DFT results

Compound  Space group  Case  Functional  Remark  Result  experimental value
AmBi  R-3m, rhombohedral  -  vdW-DF2  -  magnetic moment 0.00 μB per atom  -
PbSnTe2  P4/mmm  -0.75% biaxial strain in the (001) plane  MS-PBEl  -  strain energy 1.460 meV per atom; average in-plane stress (σxx + σyy)/2 (tensile > 0) -0.946 GPa  -
PbCd3S4  Pm, monoclinic  -  PBEsol  -  strong-absorption onset (α = 10 μm⁻¹) 2.236 eV; R at 589 nm 27.24 %; optical constant n at 589 nm 3.137; extinction coefficient at 589 nm 0.362; optical constant n at 193 nm 1.840; extinction coefficient at 193 nm 1.781  -
TlFeF6  R-3, rhombohedral  -  PBEsol  -  E_f -1.95 eV per atom  -
NbO2 (niobium dioxide)  I41/amd, tetragonal  -  MACE-MPA-0 (machine-learned potential)  -  E_f -2.60 eV per atom  NbO2 (I): formation enthalpy = -794.96 kJ/mol (single crystal, 298.15 K, oxygen bomb calorimetry)
Ta7Cr  I4/mmm  -  HSE12s  -  density of states N(E) averaged over approximately EF ± 0.2 eV 1.070 states/eV per atom  -
PbHg4S5  P3m1, trigonal  -  r²SCAN  -  atomic volume 27.8 Å3/atom  -
ordered AlP0.4As0.6  I-4m2, tetragonal  -  mBJ  -  median photon energy of the optical transitions 5.208 eV  -
ordered YGa0.5Al0.5N2  C2/m, monoclinic  +0.5% uniaxial strain along [010]  r²SCAN  doubtful  CBM effective mass 0.39 m₀  -
Hf3Ti5C4S2O2  Pm  -  r²SCAN  -  calculated energy gap 0.00 eV  -
ordered Hf0.5Ti0.5Pd3  P4/mmm, tetragonal  -  HSE06  -  calculated energy gap 0.00 eV  -
hexagonal yttrium disilicide  -  +1% uniaxial strain along [0001]  TPSS  -  density of states N(E) averaged over approximately EF ± 0.2 eV 0.569 states/eV per atom; average vF 7.159 10⁵ m/s  -
Mn3N2 (manganese(II) nitride)  I4/mmm, tetragonal  -1.5% uniaxial strain along [001]  PBEsol+DMFT  not the ground state  largest long-lived d-shell local moment in the paramagnetic state 3.616 μ_B; instantaneous d-shell moment (maximum over sites) 3.804 μ_B  -
Pd12AuSn3  P4/mmm, tetragonal  -  r²SCAN+rVV10  -  R at 589 nm 62.89 %; optical constant n at 589 nm 2.788; extinction coefficient at 589 nm 3.962; optical constant n at 193 nm 1.348; extinction coefficient at 193 nm 1.598  -
InAl3As3P  Amm2  +4.5% shear strain between [100] and [001]  PBEsol  -  calculated minimum vertical band gap 0.994 eV  -
C28H14Cl2N4  P-1, triclinic  +0.75% biaxial strain in the (001) plane  rVV10  without LO-TO splitting  ω_max(Γ) 3122 1/cm  -